{"formula": "SiH2Cl2 on SiCl-covered, Si-terminated CoSi2(111) (SiCl coverage 5.4 nm⁻²)", "case": "periodic surface cell of 1.12 square nanometres", "xc": "rev-vdW-DF2", "remark": "this method missed its lab check on clean surfaces", "adsorption energy (negative if bound) [eV]": -0.51, "change in adsorption energy from the clean surface (positive if weaker) [eV]": -0.15}
{"formula": "Co(CO)3(NO) adsorption on Si(100)-2×1 with a single Cl on each atom of every dimer", "case": "molecular adsorption, coverage 0.85 nm⁻²", "xc": "r2SCAN+rVV10", "remark": "not checked against measurements", "adsorption energy (negative if bound) [eV]": -0.32}
{"formula": "low-density amorphous InGaZnO4 (5.53 g/cm³)", "case": "O atom (bonded to 2 In and 1 Zn; to 3 In without the defect; 2.53 Å from the defect) at interstitial H (charge +1; as a hydroxyl; nearest metals Zn at 2.5 Å, In at 2.6 Å, In at 2.6 Å, In at 2.7 Å and Ga at 2.9 Å)", "xc": "r2SCAN meta-GGA", "remark": "not checked against measurements; a learned potential made the glass; without the cell's charged background, about 0.2 eV higher per unit of positive charge; with the core hole its sign may differ", "initial-state O 1s binding-energy shift (relative to its element's mean in the defect-free film) [eV]": -0.48, "initial-state O 1s binding-energy shift (relative to the same atom without the defect) [eV]": 0.02}
{"formula": "gaseous HfF4⁺", "case": "doublet, cation of: hafnium tetrafluoride", "xc": "ωB97X-D3(BJ)", "zero-point energy [eV]": 0.198, "lowest harmonic wavenumber [cm-1]": 60, "highest harmonic wavenumber [cm-1]": 738}
{"formula": "SrNi2P4", "sg": "Fddd", "case": "r2SCAN-optimized geometry with lattice parameters a < b < c", "xc": "r2SCAN + Boltzmann transport with a constant mean free path", "remark": "not checked against measurements", "transverse orbital magnetoresistance Δρ/ρ (averaged over three axes, with field times mean free path at 100 T nm) [%]": 2.1, "transverse orbital magnetoresistance Δρ/ρ (averaged over three axes, with field times mean free path at 1000 T nm) [%]": 57, "longitudinal orbital magnetoresistance Δρ/ρ (averaged over three axes, with field times mean free path at 100 T nm) [%]": 0.70, "longitudinal orbital magnetoresistance Δρ/ρ (averaged over three axes, with field times mean free path at 1000 T nm) [%]": 17}
{"formula": "Rh(CO)* dissociation into Rh* and CO* on O-precovered Rh(111) (7.9 O/nm²)", "case": "periodic surface cell of 1.01 square nanometres", "xc": "optB88-vdW//rev-vdW-DF2", "remark": "this method puts whole depositions too far uphill; the layer rearranges into a higher form than its reference, and a lower one may exist; the search may have missed a lower arrangement of the layer", "reaction energy (each species adsorbed separately) [eV]": -0.04}
{"formula": "the coincidence interface of Al-terminated θ-CuAl2(001) with two sheets of graphene", "case": "matched at 3:20 surface cells, rotated by 15°, graphene strained by 3.5% and -0.4%", "xc": "rev-vdW-DF2", "remark": "the same calculation in r2SCAN missed its lab check; an idealized interface; the partner is strained, as a thick film wouldn't be; a lower structure may exist", "work of adhesion [J/m²]": 0.34}
{"formula": "process ScCl(g) + e⁻ → Sc⁺(g) + Cl(g) + 2e⁻", "xc": "CCSD(T)//ωB97X-D3(BJ)", "remark": "not checked against measurements; a ground state's spin is unsure", "thermochemical threshold energy at 0 K [eV]": 11.09}
{"formula": "Mo3Si", "sg": "Pm-3n", "case": "W_Si", "xc": "RPBE + defect scattering theory", "remark": "not checked against measurements", "residual resistivity in the dilute limit [μΩ cm per at.%]": 21.0}
{"formula": "monoclinic HfO2", "sg": "P21/c", "case": "Nb on Hf's site, net spin 1 μB at charge 0 and 2 μB at charge -1", "xc": "DD-r2SCAN", "remark": "such barriers missed their lab check, and real ones can be far lower", "classical capture barrier from the configuration-coordinate curves (electron capture at charge 0) [eV]": 0.17, "Marcus capture barrier (electron capture at charge 0) [eV]": 0.15}
{"formula": "the gas-phase reaction MgEt2 → MgHEt + C2H4", "xc": "ωB97M-V//PBE0-D3(BJ)", "remark": "not checked against measurements", "reaction enthalpy at 298 K [kJ/mol]": 93.5, "Gibbs energy of reaction at 298 K and 1 bar [kJ/mol]": 52, "Gibbs energy of reaction at 500 K and 1 bar [kJ/mol]": 21, "Gibbs energy of reaction at 700 K and 1 bar [kJ/mol]": -9}
{"formula": "PF3/Ir(111)", "case": "periodic surface cell of 1.03 square nanometres", "xc": "rev-vdW-DF2", "mean adsorption energy per adsorbate (negative if bound) (1.0 per nm²) [eV]": -1.96, "mean adsorption energy per adsorbate (negative if bound) (1.9 per nm²) [eV]": -1.97, "mean adsorption energy per adsorbate (negative if bound) (2.9 per nm²) [eV]": -1.98, "mean adsorption energy per adsorbate (negative if bound) (3.9 per nm²) [eV]": -2.00, "mean adsorption energy per adsorbate (negative if bound) (4.8 per nm²) [eV]": -1.77, "mean adsorption energy per adsorbate (negative if bound) (5.8 per nm²) [eV]": -1.56}